DFT results

Crystal & Space group & Theory & ΔH$_{mix}$ from the Fd$\bar{3}$m end members Ge and Sn [meV/atom] \\
\hline
ordered Sn$_{0.875}$Ge$_{0.125}$ & #215 & GFN1-xTB (tight binding) & -123.3 \\